DFT (r2SCAN) run on MoSi2 [I4/mmm], cleavage along a (001) plane decorated with B interstitials, C11b, B areal density 2.44 atoms/nm², i.e. 1 per 4 primitive cells of the cleavage plane, no net charge, cleavage between layers separated by 1.33 Å, symmetric Si termination finished: cohesive stress at a rigid separation of 2.2 Å = 4.35 GPa
DFT (r2SCAN) run on Cu [Fm-3m], cleavage through a sheet of In on Cu sites in the (111) plane, 18.09 In per nm² or 1 per primitive cell of the plane, neutral cell, cut between atomic planes 2.06 Å apart finished: cohesive stress at a rigid separation of 2.2 Å = 1.99 GPa
DFT (r2SCAN) run on Si [Fd-3m], cleavage through a sheet of As on Si sites in the (111) plane, 7.8 As per nm² or 1 per primitive cell of the plane, neutral cell, cut between atomic planes 2.36 Å apart (remark: the guests' form in the crystal is probably only metastable) finished: cohesive stress at a rigid separation of 0.25 Å = 7.35 GPa, cohesive stress at a rigid separation of 0.45 Å = 5.90 GPa, cohesive stress at a rigid separation of 0.65 Å = 4.62 GPa, cohesive stress at a rigid separation of 0.9 Å = 3.13 GPa, cohesive stress at a rigid separation of 1.4 Å = 0.92 GPa, cohesive stress at a rigid separation of 2.2 Å = 0.43 GPa
DFT (r2SCAN) run on AlN [P63mc], brittle cleavage parallel to the (10-11) crystallographic plane, wurtzite, cleavage between layers 0.39 Å apart, Al/Al terminations finished: cohesive stress at a rigid separation of 0.15 Å = 29.1 GPa, cohesive stress at a rigid separation of 0.3 Å = 45.7 GPa, cohesive stress at a rigid separation of 0.45 Å = 53.8 GPa, cohesive stress at a rigid separation of 0.6 Å = 56.4 GPa, cohesive stress at a rigid separation of 0.8 Å = 54.6 GPa, cohesive stress at a rigid separation of 1.05 Å = 48.0 GPa
r2SCAN+rVV10 run on WS2 [P63/mmc], brittle cleavage parallel to the (0001) crystallographic plane, 2H structure, cleaved at a 3.12 Å interplanar gap, exposing sulfur on both faces finished: cohesive stress at a rigid separation of 0.15 Å = 0.96 GPa, cohesive stress at a rigid separation of 0.3 Å = 1.52 GPa, cohesive stress at a rigid separation of 0.45 Å = 1.75 GPa, cohesive stress at a rigid separation of 0.6 Å = 1.85 GPa, cohesive stress at a rigid separation of 0.8 Å = 1.79 GPa, cohesive stress at a rigid separation of 1.05 Å = 1.60 GPa
DFT (r2SCAN) run on Mo [Im-3m], cleavage through a sheet of Li on Mo sites in the (100) plane, 2.52 Li per nm² or 1 per 4 primitive cells of the plane, neutral cell, cut between atomic planes 1.58 Å apart (remark: r2SCAN probably overstates the clean faces' magnetism) finished: cohesive stress at a rigid separation of 0.25 Å = 26.7 GPa, cohesive stress at a rigid separation of 0.45 Å = 36.0 GPa, cohesive stress at a rigid separation of 0.61 Å = 37.8 GPa, cohesive stress at a rigid separation of 0.65 Å = 37.7 GPa, cohesive stress at a rigid separation of 0.9 Å = 34.5 GPa, cohesive stress at a rigid separation of 1.4 Å = 23.5 GPa
DFT (r2SCAN) run on TaN [P-62m], cleavage on the (11-20) plane, ε-phase structure, cut between atomic planes 1.58 Å apart, with N outermost on one side and Ta on the other (remark: r2SCAN probably overstates the clean faces' magnetism) finished: cohesive stress at a rigid separation of 0.15 Å = 33.3 GPa, cohesive stress at a rigid separation of 0.3 Å = 50.0 GPa, cohesive stress at a rigid separation of 0.45 Å = 55.9 GPa, cohesive stress at a rigid separation of 0.5 Å = 56.2 GPa, cohesive stress at a rigid separation of 0.6 Å = 55.1 GPa, cohesive stress at a rigid separation of 0.8 Å = 48.1 GPa
DFT (r2SCAN) run on BaF2 [Fm-3m], brittle cleavage parallel to the (100) crystallographic plane, fluorite type, cut sharing a single atomic layer between the two halves, F termination top and bottom (remark: this cut was chosen for its relaxed work, and a flat one may break fewer bonds) finished: cohesive stress at a rigid separation of 0.15 Å = 5.19 GPa, cohesive stress at a rigid separation of 0.3 Å = 8.81 GPa, cohesive stress at a rigid separation of 0.45 Å = 11.0 GPa, cohesive stress at a rigid separation of 0.6 Å = 12.1 GPa, cohesive stress at a rigid separation of 0.71 Å = 12.3 GPa, cohesive stress at a rigid separation of 0.8 Å = 12.2 GPa